Calculated properties

At the WC level, β1-NiZn (+1% uniaxial strain along [110], other dimensions held) shows a DOS within ~0.2 eV of EF of 0.301 states/eV per atom, a strain energy Es of 0.804 meV atom⁻¹ and a uniaxial stress (+ tensile, − compressive) of 2.478 GPa.